First-principles data

[optB86b-vdW] tetragonal Hf₃Ge₂ (P4/mbm), point defect Au(Ge), 1 in 12 (remark: doubtful: it includes the strain energy of another functional's geometry): substitution energy E_sub = 0.98 eV
[r²SCAN] hexagonal AuLaGe (P6̄m2), (112̄0)-oriented surface, 8.8 Å film: ⟨dNN⟩ = 2.731 Å, film thickness t from the outermost nuclear positions = 6.900 Å, shortest interatomic distance = 2.513 Å